DFT results

- glassy InGaZnO$_{4}$, O atom (bonded to 1 In, 1 Ga and 2 Zn; 2.71 Å from the defect) at interstitial H (charge -1; as H on metal; nearest metals Zn at 1.7 Å, In at 1.9 Å, Zn at 2.7 Å, In at 2.9 Å and Ga at 3.3 Å): r2SCAN (remark: such values missed their lab check; a learned potential made the glass; usually not the lowest form at this charge; includes a lasting rearrangement of the glass) quadrupole coupling C_Q of ¹⁷O 2.31 MHz, field-gradient asymmetry η 0.72